SG4 gives a neutral Ti monovacancy in Ti3Bi (Pm-3n) (supercell of 32 atoms, under titanium-rich conditions) (remark: doubtful: it includes the strain energy of another functional's geometry) a defect formation enthalpy ΔH_f of 1.39 eV. DFT (PBEsol) gives a neutral Rh monovacancy in Fe7Rh (R-3m) (supercell of 32 atoms, under iron-rich conditions) a defect formation enthalpy ΔH_f of 2.52 eV.